First-principles data

Crystal  Symmetry  Theory  Volume [Å³/atom]
Ta$_{5}$Nb  P4/mmm  DFT (LDA)  17.3
K$_{2}$NaLiS$_{2}$  P$\bar{4}$m2  DFT (r2SCAN)  23.8
SrLuCuSe$_{2}$S  Cmc2$_{1}$  DFT (r2SCAN)  23.1
Cd$_{2}$Mg$_{4}$S$_{5}$Se  R3m  PET-OMAD-S (machine-learned potential)  23.8